Simulation summary

BST 50/50 (BaSrTi2O6) in Amm2, orthorhombic / rSCAN / calculated widest DOS gap near the Fermi level E_F 2.336 eV / calculated electronic gap between occupied and empty levels 2.336 eV [lab value: Ba0.5Sr0.5TiO3 (alloy, Pm-3m): optical gap = 3.96 eV (film)]
HfSi7C8 in Pm, monoclinic / HSE06 hybrid DFT / calculated widest DOS gap near the Fermi level E_F 2.617 eV / calculated electronic gap between occupied and empty levels 2.617 eV